Computed values

Task: estimate the ωB97M-V/C-PCM//B3LYP-D4 result for HF attack on a Si(GeH<sub>3</sub>)(OH)<sub>2</sub>-GeH<sub>3</sub> cluster representing SiGe with Si–Ge bond rupture in aqueous medium (1 M etchant, no further explicit water, direct path not via an adduct) (remark: this method missed its lab check; ωB97M-V's barriers for Ge and SiGe are far above those from measured etch rates).
Answer: Gibbs energy barrier at 25 °C (largest rise from the reactants or any minimum reached first) 164.1 kJ/mol and log10 of the Eyring rate per bond in s⁻¹ (25 °C, 1 mol/L of etchant) -16.0

Q: What does RPBE//r2SCAN+rVV10 give for the reaction NH2N(CH3)2(g) → NH2* + N(CH3)2* (dissociative adsorption) at the two atoms of one dimer (bare As and bare As) on bare (001) face of GaAs with the β-type centered (4×4) reconstruction (central dimer of the block, 1.28 nm² surface cell) (remark: not checked against measurements; other bonds change too)?
A: The reaction energy (from the separated reactants to the product) is 0.84 eV.

Task: estimate the r2SCAN ΔSCF on r2SCAN+rVV10 geometries result for a C atom (bonded to 3 H and C; one of 3 alike) of intact adsorbed (2,4-dimethylpentadienyl)(ethylcyclopentadienyl)ruthenium on surface of dried amorphous SiO<sub>2</sub>, with exposed Si atoms under strain and 1.4 free OH per square nanometre (areal coverage of 0.69 per square nanometer) (remark: not checked against measurements; one small patch, and a learned potential made the glass; the surface is metastable, as it has a lower form).
Answer: core-level C 1s binding-energy shift (relative to C bonded to 3 H and C in gaseous Ru(EtCp)(dmpd), C-C 1.50 Å) 1.06 eV, initial-state part of the C 1s shift (relative to C bonded to 3 H and C in gaseous Ru(EtCp)(dmpd), C-C 1.50 Å) 1.88 eV and final-state (screening) part of the C 1s shift (relative to C bonded to 3 H and C in gaseous Ru(EtCp)(dmpd), C-C 1.50 Å) -0.82 eV

Task: estimate the r2SCAN+rVV10 result for a phosphorus adatom on aluminum (110).
Answer: distance to the nearest Al atom (at the easiest hop's saddle) 2.25 Å, height above the clean surface's outermost atom (at the easiest hop's saddle) 1.26 Å and magnitude of its Hirshfeld spin moment (at the easiest hop's saddle) 0.00 μB

Q: What does rev-vdW-DF2//r2SCAN+rVV10 give for the reaction OH(surface) + HBr(g) → Br(surface) + H2O(g) on GaN(10-10), with one OH on each top Ga and one H on each top N, after replacing 4.1 OH per nm² by Br (0.99 nm² cell) (remark: not checked against measurements)?
A: The mean reaction energy (from zero up to this coverage) is -0.51 eV and the mean reaction energy (from 2.0 per nm² up to this coverage) is -0.41 eV.

Q: What does r2SCAN+rVV10 give for SiH3(NMe2) adsorbed on 4H-SiC(000-1), with one H on each top C atom (molecular adsorption, coverage 1.02 nm⁻²) (remark: not checked against measurements)?
A: The adsorption energy (negative if bound) is -0.39 eV.

Q: What does r2SCAN give for substitutional Ti on the Si sublattice at the Σ5 (310)[001] symmetric tilt boundary in fluorite CoSi<sub>2</sub> (1.12 solute atoms/nm²) (remark: not checked against measurements; a lower structure may exist)?
A: The segregation energy from the same sort of site in bulk CoSi2 (negative if bound) (most stable site) is -1.39 eV.

Q: What does r2SCAN+rVV10 give for an indium adatom on iridium (111)?
A: The distance to the nearest Ir atom (at the easiest hop's saddle) is 2.73 Å, the height above the clean surface's outermost atom (at the easiest hop's saddle) is 2.37 Å, the Bader charge (at the easiest hop's saddle) is 0.56 e and the magnitude of its Hirshfeld spin moment (at the easiest hop's saddle) is 0.00 μB.

Task: estimate the r2SCAN-D4/SMD//B3LYP-D4 result for Si–Si bond cleavage in the silicon cluster model SiH<sub>3</sub>-SiH<sub>3</sub> by OH⁻ in aqueous solution (2 additional explicit water molecules, 1 M etchant, associative mechanism) (remark: this method missed its lab check; the change with temperature is unreliable).
Answer: log10 of the Eyring rate per bond in s⁻¹ (80 °C, 1 mol/L of etchant) 6.0

Q: What does RPBE//rev-vdW-DF2 give for the reaction NbCl5* → NbCl4* + Cl* on Si-terminated NbSi2(10-12) precovered with 7.8 Cl per nm² (1.53 nm² cell) (remark: the surface itself rearranges; the layer has a lower arrangement that the search missed; the saddle has no imaginary mode on a rigid slab; the layer rearranges into a higher form than its reference, and a lower one may exist; the reactant is unbound in this method, so this means little)?
A: The activation barrier from the adsorbed reactant is 4.91 eV.

Task: estimate the harmonic transition-state theory on optB88-vdW//rev-vdW-DF2 result for the reaction Al(CH3)3* → Al(CH3)2* + CH3* on Rh(211) precovered with 1.7 hfac per nm² (1.78 nm² cell, hfac: hexafluoroacetylacetonate) (remark: the same calculation in rev-vdW-DF2 missed its lab check on clean surfaces' barriers; the layer rearranges into a higher form than its reference, and a lower one may exist; an adsorbed state may be short-lived; it may split as it lands; the layer has a lower arrangement that the search missed; the search may have missed a lower arrangement of the layer; may be too fast, as any rise to the separated fragments isn't counted).
Answer: log10 of the forward rate constant in s⁻¹ (200 °C) 9.2, log10 of the forward rate constant in s⁻¹ (300 °C) 9.9 and log10 of the forward rate constant in s⁻¹ (400 °C) 10.4

Task: estimate the ωB97M-V/SMD//B3LYP-D4 result for the reaction in which HCl cleaves the Zr–N bond of Zr(OH)<sub>3</sub>-NHZr(OH)<sub>3</sub>, a model fragment of an oxidised zirconium nitride surface, in an aqueous medium (pathway with the new ligand coordinating to the metal first, 3 additional explicit waters, preformed etchant complex at 1 mol/L) (remark: this method missed its lab check; includes the metal's uptake of water; the metal may hold too few waters; forms with a further bridge, which can be much lower, were left out).
Answer: Gibbs energy of the second transition state relative to the separated reactants (Zr-N breaks, 25 °C) -144.7 kJ/mol

Task: estimate the RPBE ΔSCF on r2SCAN+rVV10 geometries result for a C atom (bonded to 3 H and N; one of 8 alike) of intact adsorbed Ta(NMe2)5 on clean (001)-oriented C54 TiSi<sub>2</sub> surface (areal coverage of 0.64 per square nanometer) (remark: not checked against measurements; the thin slab distorts; the surface is metastable, as it has a lower form; at best metastable, as a reacted form is lower; the hole is probably overscreened in this small cell).
Answer: core-level C 1s binding-energy shift (relative to C bonded to 3 H and N in gaseous Ta(NMe2)5, after adding the adsorbate-free surface's work function) -1.16 eV

Task: estimate the B3LYP-D4/C-PCM result for the second transition state in the aqueous cleavage of the Hf-O bond of HfF<sub>3</sub>-OSi(OH)<sub>3</sub> (a cluster model of Hf silicate) by HCl (3 further explicit waters, etchant at 1 mol/L, its parts already together, a path on which the metal first binds the new group; at this point: H transfer).
Answer: Hf-O distance (bond to the leaving group) 2.175 Å and magnitude of the imaginary frequency 416 cm-1

Q: What does B3LYP-D4/C-PCM give for the aqueous oxidation of the In-P bond of In(OH)2(H2O)-PH2 (a cluster model of InP) by H2O2 (6 further explicit waters, etchant at 1 mol/L, multistep oxidation) (remark: this method missed its lab check; the metal has fewer neighbors than in many solids, so may react far more easily than its film; the metal may hold too few waters; ωB97M-V's barriers on metals are below measured ones)?
A: The Gibbs energy rise at 25 °C (between the two points that set ωB97M-V's barrier) is 97.5 kJ/mol.

Task: estimate the PBEsol molecular dynamics result for one impact of a neutral 25 eV Ar atom on Si(111)-H (one H per top Si atom) with Cl substituted for H at 7.8 nm⁻² (θ<sub>i</sub> = 0°, b = 1.72 Å from Cl at +2.1 Å and 1.72 Å from Si at 0 Å relative to the top, T<sub>slab</sub> = 0 K) (remark: not checked against measurements; one trajectory, not a mean).
Answer: relaxed depth of the Ar that stays (below the host's highest atom, negative above it) 1.5 Å, distance from the Ar that stays to the nearest Si atom (after relaxing) 2.52 Å and number of the slab's bonds left broken (between the atoms that remain, after relaxing) 0.00

Task: estimate the r2SCAN+rVV10 result for interstitial Zr inside the layer in free-standing monolayer ZrNCl (β) (remark: such values missed their lab check).
Answer: transition level above valence band (+2/+1) 1.27 eV, transition level below conduction band (+2/+1) 0.92 eV and transition level relative to the vacuum level (+2/+1) -5.68 eV

Q: What does r2SCAN molecular dynamics give for a recoiling Al atom in AlSb [F-43m] (bonded to 4 Sb, 144-atom cell at 0 K, kicked about 3° off [110], 38° from pointing at a bonded neighbour, on a line that passes 0.2 Å from the Al atom 4.4 Å ahead) (remark: not checked against measurements; the damage lies in a narrow window, as a stronger kick left none)?
A: The threshold displacement energy (for any lasting damage) is 11.4 eV and the threshold displacement energy (for a Frenkel pair, not necessarily of the struck atom) is 23.7 eV.

Q: What does HSE06 on r2SCAN geometries give for an O atom (bonded to 1 In and 2 Ga; 3.45 Å from the defect) at interstitial H (charge +1; as a hydroxyl; nearest metals In at 2.6 Å, In at 2.6 Å, In at 2.6 Å, Zn at 2.7 Å and Zn at 3.0 Å) in non-crystalline InGaZnO<sub>4</sub> formed by cooling at 3 kelvin per picosecond (remark: such values missed their lab check; a learned potential made the glass)?
A: The quadrupole coupling C_Q of ¹⁷O is 4.39 MHz.

Q: What does r2SCAN give for the W_Si substitutional defect at the (011) twin boundary of MnP-type NiSi (1.51 solute atoms/nm²) (remark: the solute changed the boundary's structure)?
A: The shortest W-Ni distance is 2.42 Å, the shortest W-Si distance is 2.61 Å, the Bader charge of the W solute is 0.76 e and the expansion normal to the boundary, relative to the clean one is 0.15 Å.

Task: estimate the LAK on r2SCAN geometries result for Cl-doped MgZnO<sub>2</sub> (Pmc2₁) with 1.56% of the O sites replaced by Cl (6.6×10²⁰ cm⁻³) (ordered alloy, periodic array of neutral dopants, site beside 2 Mg and 2 Zn, at the undoped r2SCAN lattice, site symmetry m, no spin-orbit coupling) (remark: the same calculation in HSE06 missed its lab check; another form is close in energy, and other methods may prefer it).
Answer: optical effective mass along a (undoped host with as many electrons in rigid bands) 0.432 m_e, optical effective mass along b (undoped host with as many electrons in rigid bands) 0.449 m_e and optical effective mass along c (undoped host with as many electrons in rigid bands) 0.442 m_e

Task: estimate the r2SCAN on HSE06 geometries result for a Ti-for-Hf substitution in HfO<sub>2</sub> [Pca2<sub>1</sub>, #29] (charge -2, spin 1, about C1 symmetry, nucleus: O with 3 Hf at 2.03 to 2.14 Å, 3.55 Å from the atom with the most spin) (remark: the electron may be partly the host's own).
Answer: quadrupole coupling eQVzz/h of ¹⁷O 1.44 MHz and net spin on the atom (in its Voronoi cell) 0.014 electrons

Task: estimate the PBEsol on rescaled r2SCAN geometries result for P bound to the Ti vacancy in Ti<sub>2</sub>AlC [P6<sub>3</sub>/mmc, #194] (5 Ti and 7 Al around P, one Al hop giving V_Al + Al_Ti, vacancy E<sub>f</sub> included, relative to P in P2(g) and removed Ti in its elemental phase) (remark: not checked against measurements).
Answer: solution energy (without zero-point energy) -0.06 eV and solution energy (with zero-point energy from r2SCAN) -0.05 eV

Task: estimate the HSE06 result for a Si-for-O substitution in alpha-Ga<sub>2</sub>O<sub>3</sub> [R-3c, #167] (remark: the host's gap may be too narrow).
Answer: transition level below conduction band (+4/+2) 0.69 eV

Q: What does r2SCAN give for an O atom (neighbours Zn at 1.94 Å (which has 3 O), Zn at 2.10 Å (4 O), In at 2.11 Å (5 O), In at 2.12 Å (5 O); 3.13 Å from the defect) at an O vacancy holding one H (charge +1; as H on metal; the missing O was bonded to 3 In and 1 Zn; nearest metals In at 2.1 Å, In at 2.2 Å, Zn at 2.6 Å, In at 2.7 Å and Zn at 2.9 Å) in In-Ga-Zn oxide (amorphous, 3:1:1 metal atomic ratio) (remark: not checked against measurements; a learned potential made the glass; without the cell's charged background, about 0.2 eV higher per unit of positive charge; with the core hole its sign may differ)?
A: The initial-state O 1s binding-energy shift (relative to its element's mean in the defect-free film) is 0.58 eV and the initial-state O 1s binding-energy shift (relative to the same atom without the defect) is 0.23 eV.

Q: What does r2SCAN give for ferroelectric Pca21-phase ZrO<sub>2</sub> with uncompensated V_O (3.12% of O sites) ((111) orientation, +2% equibiaxial strain, Zr<sub>32</sub>O<sub>62</sub> simulation cell, homogeneous switching through the tetragonal (T) phase) (remark: the same calculation in r2SCAN+rVV10 missed its lab check; real films switch at far lower fields)?
A: The intrinsic coercive field from the path's steepest slope (forward) is 8.6 MV/cm and the intrinsic coercive field from the path's steepest slope (backward) is 7.7 MV/cm.

Task: estimate the CCSD(T)//ωB97X-D3(BJ) result for the metathesis reaction SiH<sub>3</sub>N(CH<sub>3</sub>)<sub>2</sub> + SnCl<sub>4</sub> → SiH<sub>2</sub>ClN(CH<sub>3</sub>)<sub>2</sub> + SnHCl<sub>3</sub> in the gas phase (remark: not checked against measurements).
Answer: reaction enthalpy at 298 K -41.6 kJ/mol

Q: What does rev-vdW-DF2 on r2SCAN+rVV10 geometries give for the reaction W-O + H2 → W-H + H-O of one molecule with one W-O bond in WO<sub>3</sub> in the amorphous state (3-bond average, typical sites) (remark: the same calculation in r2SCAN+rVV10 missed its lab check on reaction energies; a learned potential made the glass; its cells are open ones, with large voids; the search is unsure in glasses with a metal; reducing the cations instead may be far more favourable; at some sites the attacked bond doesn't fully break)?
A: The reaction energy (from the free gas and the empty glass, negative if favourable) is 0.83 eV.

Q: What does r2SCAN give for cleavage fracture on a (0001) plane decorated with Se_Ru substitutional defects in Ru [P6<sub>3</sub>/mmc, #194] (Se areal density 3.95 nm⁻², i.e. 1 per 4 in-plane primitive cells, uncharged cell, interlayer spacing 2.13 Å at the cut)?
A: The rigid separation energy (at a rigid opening of 2.2 Å) is 3.920 J/m² and the rigid separation energy (rigidly separated, far apart) is 4.320 J/m².

Q: What does rev-vdW-DF2//r2SCAN+rVV10 give for the etch step (*N)2(*NH)Si(SH) + HF(g) + H2O(g) → (*N)2SiF(SH) + *NH2 + H2O(g) (HF breaking the Si-N back bond (to *NH), with H2O as the proton's relay) on β-Si<sub>3</sub>N<sub>4</sub>(0001) with 6.0 × 10¹⁴ NH<sub>2</sub>/cm² and 6.0 × 10¹⁴ NH/cm² (computational cell spanning 1.50 nm² in the surface plane) (remark: r2SCAN+rVV10 missed its lab check on barriers; a higher saddle may lie on the way; the path runs on past a lower adduct)?
A: The transition-state energy (relative to the separated reactants) is 0.90 eV and the reverse barrier (from an intermediate) is 1.18 eV.

Q: What does PW6B95-D3(BJ)//ωB97X-D3(BJ) give for the gas-phase abstraction reaction between Cu(Me-amd) and NH<sub>2</sub> producing Cu(CH<sub>3</sub>NC(CH<sub>3</sub>)NCH<sub>2</sub>) plus NH<sub>3</sub> (Me-amd: N,N'-dimethylacetamidinate) (remark: the same calculation in ωB97M-V missed its lab check on transition metals' reaction enthalpies)?
A: The reaction enthalpy at 298 K is -123.3 kJ/mol.

Task: estimate the HSE06 result for an In dangling bond (backed by two As and two O) with Si in place of the In near the interface of Al2O3 on In-terminated InAs(001) (1.0 Å into the InAs from interface 1, the upper cation-terminated (001) face of InAs against Al2O3) (remark: one site in one model).
Answer: net spin moment (charge state +1) 1 μB, length of the Si atom's shortest bond, to O (charge state +1) 1.718 Å, intrinsic atomic orbital (IAO) charge of the Si atom (charge state +1) 0.90 e and largest Hirshfeld spin of one atom, on Si (charge state +1) 0.30 μB